formula, symmetry, theory, "excess of the minimum direct energy gap over Eg (DFT, TASK functional) [eV]"
TiO(SO4), C2/c, TASK, 0.01